HSE predicts that an N vacancy in a stack of monoclinic HfO2(010) between TiN(001) electrodes with 7.5 more O per nm² (4.4 Å deep in the electrode from interface 1, site with 6 Ti nearest neighbours, areal density 9.4×10¹³ cm⁻²) (remark: one site in one model; not checked against measurements) has a formation energy with E_F at the electrode Fermi level, relative to N₂ molecules of 2.74 eV.